HSE run on cubic InP (No. 216), P_i center, net spin 0 μB at charge +1 and 1 μB at charge 0 (remark: one vibration describes it poorly; from an extrapolated curve; such values missed their lab check) finished: Huang-Rhys parameter for charge state 0, from the relaxed geometry of charge state +1 = 76
rev-vdW-DF2//r²SCAN+rVV10 run on α-quartz SiO2(10-10) with 7.6 vicinal silanols per nm², after replacing 0.8 OH per nm² by F, 1.31 nm² cell finished: vacuum level offset between the modified and unmodified surfaces (modified minus unmodified), referenced to the bulk-like region of the slab = 0.09 eV